Simulation summary

crystal  symmetry  case  method  remark  result
ordered In$_{0.5}$Al$_{0.5}$P(110) slab  I$\bar{4}$2d  4.0 Å film  HSE06 hybrid DFT  -  surface energy σ 0.7 J m⁻²
Ga$_2$Mg$_3$Ba  P$\bar{1}$  neutral Ba monovacancy (V$_{\mathrm{Ba}}$), 36-atom cell, from the pure elements  DFT (PBEsol)  -  defect formation energy 3.3 eV
Ni$_2$CaO$_5$(100) slab  Pmmn  8.9 Å film  r²SCAN+rVV10  -  calculated VBM–CBM gap 0.2 eV
ZrMoZn4  F-43m  -  DFT-LDA  doubtful: the average over energy may be far from the value at the Fermi level itself, and can even change the other way  DOS near E$_F$ (about ±0.4 eV) 0.639 states/eV per atom